Compound	Symmetry	System	Theory	Remark	Result
VCo7	Fm-3m, cubic	Mn replacing vanadium, sublattice concentration 1/4	AM05	doubtful	electronic density of states near the Fermi level (within about 0.4 eV) 1.287 states/eV per atom; near-EF spin polarization -43.29 %; cell spin magnetic moment 38.84 μ_B; largest atomic spin magnetic moment 2.895 μ_B
HfRu2Si2	I4/mmm, tetragonal	Ge replacing Si, sublattice concentration 1/10	rMS-RPBEl	-	electronic density of states near the Fermi level (within about 0.4 eV) 0.377 states/eV per atom